First-principles data

PbGe3 (No. 156), (11-20) surface plane, 10.5 Å film | DFT-PBEsol | density of states N(E) averaged over approximately EF ± 0.2 eV 0.321 states/eV per atom
beta-silicon nitride, (0001) surface plane, 5.8 Å film | HSE06@PBE | E_vac − E_CBM 3.41 eV [lab value: Si3N4 (amorphous): electron affinity 2.1 eV]
Zn2AsBr (No. 160), free-standing 2D crystal, 1 layer | PBE+D3(BJ) | ionisation energy 4.17 eV
Si2CGe (No. 156), (11-20) surface plane, 3.5 Å film | PET-MAD-S 1.6 (machine-learned potential) | surface energy per unit area 0.50 J/m^2
TiNbN2 (No. 141), (001) surface plane, 8.6 Å film | DFT-r2SCAN | surface energy per unit area 1.41 J/m^2
WMo2TaN4 (No. 187), substitutional Mn impurity at the Mo site (MnMo), 1 in 8 | DFT-r2SCAN | lattice parameter a 2.874 angstrom | lattice parameter c 11.46 angstrom | mean distance between the dopant and its 6 nearest neighbours 2.251 angstrom | lattice volume change on a per-atom basis 0.104 %
PbSnO2 (No. 99), free-standing 2D crystal, 2 layers | DFT (LDA) (remark: doubtful) | E_vac − E_CBM 2.38 eV
BiSbI6 (No. 146), free-standing 2D crystal, 1 layer | PBEsol+D3 | E_vac − E_CBM 3.72 eV
ordered In0.6Ga0.4P0.6As0.4 (No. 44), (100) surface plane, 6.2 Å film | PET-OMAD-S (machine-learned potential) | surface energy per unit area 0.69 J/m^2
LiInBr2I2 (P2/m), sheet, 1 layer | HSE06@PBE | E_vac − E_CBM 4.76 eV
Pb4SnSe2Te3 (No. 8), neutral Pb vacancy (VPb) (site 2 of 4), 30-atom cell | DFT-r2SCAN | average outward movement of the atoms coordinating the defect site 0.125 angstrom | maximum host-atom displacement Δr_max 0.211 angstrom
CuZn (No. 166), neutral Cu vacancy (VCu), 32-atom cell | DFT-PBEsol | average outward movement of the atoms coordinating the defect site -0.019 angstrom | maximum host-atom displacement Δr_max 0.051 angstrom
rhombohedral germanium monotelluride, (11-20) surface plane, 12.5 Å film | RPBE | E_vac − E_CBM 3.71 eV [lab value: GeTe (R3m): electron affinity 4.2 eV (2e+20 carriers per cm³, from Al-Al2O3-GeTe junction, tunnelling)]
Be4TiV (No. 216) | DFT-r2SCAN (remark: doubtful: it includes the strain energy of another functional's geometry) | E_f -0.28 eV atom⁻¹
lanthanum silver oxysulfide (No. 129) | DFT-PBE (remark: doubtful: it includes the strain energy of another functional's geometry) | E_f -1.96 eV atom⁻¹
IrRh2 (No. 164), substitutional Ag impurity at the Ir site (AgIr), under -1.6% of biaxial strain in the (0001) plane ({111} on the underlying cubic axes), 25% Ag | DFT-PBEsol | density of states N(E) averaged over approximately EF ± 0.4 eV 1.314 states/eV per atom
SnC (P63mc), neutral Sn vacancy (site 2 of 2), 32-atom cell, C-rich | DFT-PBEsol | formation enthalpy 7.75 eV
Y3C2Br (No. 164), (11-20) surface plane, 5.4 Å film | PET-OMat-S (machine-learned potential) | surface energy per unit area 1.36 J/m^2
L12 Fe3Ni (No. 221), (111) surface plane, 8.1 Å film | DFT-PBEsol | density of states N(E) averaged over approximately EF ± 0.2 eV 1.304 states/eV per atom | spin polarization ratio near the Fermi energy -20.50 % | maximum local spin moment 2.601 Bohr magnetons
YInAlGaO6 (No. 146), substitutional Mg impurity at the In site (MgIn), 1 in 4 | HSEsol | calculated max. energy gap near EF 4.463 eV | calculated electronic gap between occupied and empty levels 0.114 eV | total spin magnetic moment of the cell 1 Bohr magnetons | maximum local spin moment 0.109 Bohr magnetons
tetragonal barium peroxide (No. 139), (001) surface plane, 6.8 Å film | HSE06@PBE | ionisation energy 5.71 eV
ordered W0.25Mo0.75N (No. 187), neutral native N interstitial (N(i)), 32-atom cell | rSCAN | density of states N(E) averaged over approximately EF ± 0.4 eV 0.352 states/eV per atom
NiIn2O4 (No. 227) | DFT-PBEsol | total magnetic moment per atom 0.29 μB/atom
Mg3ZnCd2Te6 (No. 8) | WC | me* 0.11 m₀